First-principles data

With MACE-MPA-0 (machine-learned potential), we obtain for Ti3V2WRh3Ga3 (Imm2) a transverse wave speed cT in a polycrystalline solid of 3.094 km/s and a ΘD (elastic) of 423.2 K.